Calculated properties

a single Pd adatom on Os(0001)
functional: r²SCAN+rVV10
nearest-neighbor Os distance at the saddle point of the minimum-barrier hop: 2.53 angstrom
height above the topmost atom of the clean surface at the saddle point of the lowest-barrier hop: 2.10 angstrom
q<sub>Bader</sub>(TS), lowest-barrier hop: -0.08 e
magnitude of the adatom's Hirshfeld spin moment at the transition state of the lowest-barrier hop: 0.00 μ_B